## niobium vanadium oxide Nb3VO8 (Pm, no. 6)
LDA results
remark: doubtful: it includes the strain energy of another functional's geometry
energy of mixing ΔE_mix (reference states: VO2 and NbO2, both in space group Pnma): 2.557 meV/atom